Simulation summary

| Compound | Space group | Theory | Result | observed |
|---|---|---|---|---|
| hexagonal CdS | - | HSE | calculated direct gap E$_g$^dir 2.18 eV; crystal density 4.70 g/cc; E$_{hull}$ (compound itself excluded from the hull) -432 meV atom⁻¹ | band gap = 2.41 eV (wurtzite, direct), density = 4.82 g/cm³ (greenockite, hexagonal) |
| CuNiS2 | Cmc21 | r²SCAN | TD-DFT optical penetration depth δ$_p$ at λ = 30.4 nm 40.0 nm; TD-DFT optical penetration depth δ$_p$ at λ = 58.4 nm 10.8 nm; reflectivity at 30.4 nm (TDDFT) 0.35 %; reflectivity at 58.4 nm (TDDFT) 14.0 % | - |